Simulation summary

formula & symmetry & method & mean distance from the Mo site to its 12 nearest neighbours [Å] \\
\hline
TiMoAl6 & C2/m, monoclinic & r²SCAN & 2.786 \\
Mo2Fe3Ni4 & C2/m, monoclinic & PBEsol & 2.533 \\
Mo4PtNi & P2/m, monoclinic & r²SCAN & 2.775 \\